- (101)-oriented intermetallic ZrTi2Ga4 surface (#139): PET-MAD, on structures that it relaxed and DFT didn't (remark: on (101), with the saddle 0.15 eV below the gas) barrier to splitting gaseous N2 by a learned potential, which relaxed the structures 0.00 eV